Simulation summary

| crystal | space group | system | method | remark | result |
|---|---|---|---|---|---|
| AlSc₂GaIn₂N₆ | Cm, No. 8 | - | rVV10 | doubtful | hole effective mass m_h* harmonically averaged over directions 1.775 m0 |
| Sc₄SbAs₃Se₈Te₄ | R3m, No. 160 | - | r²SCAN+D3(BJ) | - | hole effective mass m_h* harmonically averaged over directions 0.205 m0; mixing enthalpy with respect to R3m ScSbSe₂Te and R3m ScAsSe₂Te 0.249 meV per atom |
| Hf4TeS3O20 | Pm | - | LDA | doubtful | hole effective mass m_h* harmonically averaged over directions 1.754 m0 |
| ordered In₀.₅Al₀.₅P₀.₇₅As₀.₂₅ | Amm2, No. 38 | - | GLLB-SC | - | hole effective mass m_h* harmonically averaged over directions 0.283 m0 |
| ordered In₀.₅Ga₀.₅Se | P6₃mc, No. 186 | - | PBE+D3(BJ) | - | hole effective mass m_h* harmonically averaged over directions 0.137 m0; Voigt–Reuss–Hill shear modulus 16.25 GPa; Hill-averaged Young's modulus 41.03 GPa; elastic constant C11 74.43 GPa; elastic constant C12 22.07 GPa |
| SbAsO₄ | - | 2D slab | GLLB-SC | doubtful | hole effective mass m_h* harmonically averaged over directions 0.921 m0 |
| KNaSbNbO₆ | F4̄3m, No. 216 | - | PBE | doubtful | hole effective mass m_h* harmonically averaged over directions 1.456 m0 |
| Ge₂BiSb₃Te₈ | Pm, No. 6 | - | LDA | doubtful: the gap is so narrow that the bands may be inverted | hole effective mass m_h* harmonically averaged over directions 0.151 m0 |